Calculated properties

Calculations on a neutral Si-on-Sn antisite (next to 1 Ge, 2 Si and 1 Sn) in Si4GeSn3 in Pmm2 (32-atom cell, from the pure elements) with PBEsol yield a formation energy of -0.11 eV.
Calculations on a neutral missing selenium atom in SrLaTeSe in R3m, #160 (28-atom supercell, elemental reference states) with PET-OMat-S (machine-learned potential) yield a formation energy of 4.71 eV.
Calculations on a neutral missing nitrogen atom (site 5 of 7) in Sc4Al3N7 in Cm, #8 (42-atom supercell, elemental reference states) with PBEsol yield a formation energy of 3.71 eV.
Calculations on neutral antisite tantalum on the chromium sublattice in Ta4MoCr in P4/mmm, #123 (24-atom supercell, elemental reference states) with r2SCAN yield a formation energy of 0.18 eV.